DFT results

At the HSE06 on r2SCAN geometries level, an O atom (bonded to 2 In and 1 Zn; 3.76 Å from the defect) at interstitial H (charge +1; as a hydroxyl; nearest metals In at 2.5 Å, Zn at 2.6 Å, In at 2.6 Å, Zn at 2.7 Å and Ga at 2.9 Å) in low-density amorphous InGaZnO$_{4}$ (5.53 g/cm³) (remark: such values missed their lab check; a learned potential made the glass; includes a lasting rearrangement of the glass) shows a C_Q(¹⁷O) of 5.29 MHz.
According to r2SCAN+rVV10, the reaction C2H3O2* + H2 → AcOH + H* at a full inhibitor layer of acetic acid (bound by AcOH + OH* → C2H3O2* + H2O; 3.4 per nm²) on amorphous SiO2 with 4.1 OH per nm² (1.45 nm² cell) (remark: one patch of a glass that a learned potential made; the slab has a lower form) has a q$_{Bader}$ of the reacting Si atom at the transition state of 3.28 e.